Within PBEsol, CaGaSnH (No. 156) (same cell size and shape as CaGaGeH) is found to have an avg. NN distance r$_{NN}$ of 2.071 Å and a mean bond length between the Sn site and its 3 nearest neighbours of 2.524 Å. columbium carbide (No. 187) (same cell size and shape as MoC) was studied in PBEsol, where its avg. NN distance r$_{NN}$ equals 2.181 Å and its mean bond length between the Nb site and its 6 nearest neighbours equals 2.181 Å. hafnium(III) nitride (No. 225) (same cell size and shape as HfC) was studied in PBEsol, where its avg. NN distance r$_{NN}$ equals 2.304 Å and its mean bond length between the N site and its 6 nearest neighbours equals 2.304 Å. Within PBEsol, D0c Pt$_3$Al (same cell size and shape as Pt$_3$Ga) is found to have an avg. NN distance r$_{NN}$ of 2.624 Å and a mean bond length between the Al site and its 12 nearest neighbours of 2.756 Å. C15 HfW2 (Fd-3m) (+1% uniaxial strain along [111], other dimensions held) was studied in PBEsol, where its avg. NN distance r$_{NN}$ equals 2.823 Å, its shortest bond length from Hf to its first coordination sphere equals 3.128 Å and its d$_{max}$ from Hf to its first coordination shell equals 3.297 Å. kotulskite (PdTe) (P63/mmc) (+1.5% biaxial strain in the (0001) plane, other dimensions held) was studied in PBEsol, where its avg. NN distance r$_{NN}$ equals 2.809 Å, its shortest bond length from Te to its first coordination sphere equals 2.812 Å and its d$_{max}$ from Te to its first coordination shell equals 2.812 Å. Within PBEsol, AuGa2 (Fm-3m) (on the lattice of PtGa2) is found to have an avg. NN distance r$_{NN}$ of 2.564 Å and a mean bond length between the Au site and its 8 nearest neighbours of 2.564 Å. niobium trialuminide (No. 139) (same cell size and shape as CuAl$_3$) was studied in PBEsol, where its avg. NN distance r$_{NN}$ equals 2.754 Å and its mean bond length between the Nb site and its 12 nearest neighbours equals 2.754 Å. Within PBEsol, Li$_2$CuGe (No. 216) (same cell size and shape as Li$_2$AuGe) is found to have an avg. NN distance r$_{NN}$ of 2.661 Å and a mean bond length between the Cu site and its 8 nearest neighbours of 2.661 Å. α-LiFeO2-type lithium indate (under biaxial strain of +2% in the (001) plane, other dimensions fixed) was studied in PBEsol, where its avg. NN distance r$_{NN}$ equals 2.179 Å, its shortest bond length from In to its first coordination sphere equals 2.167 Å and its d$_{max}$ from In to its first coordination shell equals 2.218 Å. In$_2$AlN$_3$ (No. 156) (same cell size and shape as Ga$_2$AlN$_3$) was studied in PBEsol, where its avg. NN distance r$_{NN}$ equals 1.881 Å and its mean bond length between the In site and its 4 nearest neighbours equals 1.986 Å. Within PBEsol, VAl3 (I4/mmm) (on the lattice of TaAl3) is found to have an avg. NN distance r$_{NN}$ of 2.708 Å and a mean bond length between the V site and its 12 nearest neighbours of 2.810 Å. Within PBEsol, AgCuAl (F-43m) (on the lattice of RuCuAl) is found to have an avg. NN distance r$_{NN}$ of 2.429 Å and a mean bond length between the Ag site and its 4 nearest neighbours of 2.429 Å. HfAu2Al (Fm-3m) (on the lattice of HfAu2In) was studied in PBEsol, where its avg. NN distance r$_{NN}$ equals 2.895 Å and its mean bond length between the Al site and its 8 nearest neighbours equals 2.895 Å. ScGaAlN3 (I4mm) (+4.5% shear strain between [110] and [001]) was studied in PBEsol, where its avg. NN distance r$_{NN}$ equals 2.029 Å, its shortest bond length from Sc to its first coordination sphere equals 2.157 Å and its d$_{max}$ from Sc to its first coordination shell equals 2.194 Å. Within PBEsol, NaTl-type LiZn (Fd-3m) (+5.4% shear strain between [001] and [110]) is found to have an avg. NN distance r$_{NN}$ of 2.552 Å, a shortest bond length from Li to its first coordination sphere of 2.545 Å and a d$_{max}$ from Li to its first coordination shell of 2.699 Å. Within r2SCAN, LaAuSn (No. 186) (same cell size and shape as LaAuGe) is found to have an avg. NN distance r$_{NN}$ of 2.803 Å and a mean bond length between the Sn site and its 3 nearest neighbours of 2.642 Å. CaTl$_3$ (No. 221) (same cell size and shape as LaTl$_3$) was studied in PBEsol, where its avg. NN distance r$_{NN}$ equals 3.388 Å and its mean bond length between the Ca site and its 12 nearest neighbours equals 3.388 Å. Within PBEsol, MgCu2-type ZrW$_2$ (under biaxial strain of +1% in the (110) plane, other dimensions fixed) is found to have an avg. NN distance r$_{NN}$ of 2.843 Å, a shortest bond length from W to its first coordination sphere of 2.679 Å and a d$_{max}$ from W to its first coordination shell of 2.706 Å. Within PBEsol, NaCl-type strontium monoxide (under biaxial strain of +1% in the (111) plane, other dimensions fixed) is found to have an avg. NN distance r$_{NN}$ of 2.584 Å, a shortest bond length from O to its first coordination sphere of 2.584 Å and a d$_{max}$ from O to its first coordination shell of 2.584 Å. Within r2SCAN, wurtzite SiGe (No. 186) (under biaxial strain of +3.6% in the (0001) plane, other dimensions fixed) is found to have an avg. NN distance r$_{NN}$ of 2.438 Å, a shortest bond length from Ge to its first coordination sphere of 2.438 Å and a d$_{max}$ from Ge to its first coordination shell of 2.464 Å. MgCu2Ge (Fm-3m) (on the lattice of LiCu2Ge) was studied in r2SCAN, where its avg. NN distance r$_{NN}$ equals 2.525 Å and its mean bond length between the Mg site and its 8 nearest neighbours equals 2.525 Å. Within PBEsol, GeSiC$_2$ (No. 160) (under biaxial strain of +2.4% in the (0001) plane, other dimensions fixed) is found to have an avg. NN distance r$_{NN}$ of 1.787 Å, a shortest bond length from Ge to its first coordination sphere of 2.002 Å and a d$_{max}$ from Ge to its first coordination shell of 2.002 Å. Li$_2$CuAs (No. 194) (same cell size and shape as Li$_2$CuP) was studied in PBEsol, where its avg. NN distance r$_{NN}$ equals 2.428 Å and its mean bond length between the As site and its 11 nearest neighbours equals 2.525 Å. beryllium telluride (No. 216) (+2% uniaxial deformation along [111], cell otherwise fixed) was studied in PBEsol, where its avg. NN distance r$_{NN}$ equals 2.439 Å, its shortest bond length from Te to its first coordination sphere equals 2.439 Å and its d$_{max}$ from Te to its first coordination shell equals 2.462 Å. Within PBEsol, SrBi$_2$O$_6$ (No. 162) (same cell size and shape as SrSb$_2$O$_6$) is found to have an avg. NN distance r$_{NN}$ of 2.118 Å and a mean bond length between the Bi site and its 6 nearest neighbours of 2.078 Å. LaTe (Fm-3m) (on the lattice of InTe) was studied in PBEsol, where its avg. NN distance r$_{NN}$ equals 3.079 Å and its mean bond length between the La site and its 6 nearest neighbours equals 3.079 Å. caesium auride (No. 221) (-3.6% uniaxial deformation along [001], cell otherwise fixed) was studied in PBEsol, where its avg. NN distance r$_{NN}$ equals 3.567 Å, its shortest bond length from Au to its first coordination sphere equals 3.567 Å and its d$_{max}$ from Au to its first coordination shell equals 3.567 Å. SrGaGeH (No. 156) was studied in PBEsol (remark: doubtful), where its avg. NN distance r$_{NN}$ equals 2.110 Å. Within r2SCAN, cubic perovskite CsCdF3 (Pm-3m) (+2% biaxial strain in the (001) plane, other dimensions held) is found to have an avg. NN distance r$_{NN}$ of 2.454 Å, a shortest bond length from F to its first coordination sphere of 2.244 Å and a d$_{max}$ from F to its first coordination shell of 2.289 Å. VNbC (No. 119) (same cell size and shape as VMoC) was studied in PBEsol, where its avg. NN distance r$_{NN}$ equals 1.994 Å and its mean bond length between the Nb site and its 3 nearest neighbours equals 2.063 Å. CaF2 (Fm-3m) (on the lattice of CdF2) was studied in PBEsol, where its avg. NN distance r$_{NN}$ equals 2.328 Å and its mean bond length between the Ca site and its 8 nearest neighbours equals 2.328 Å.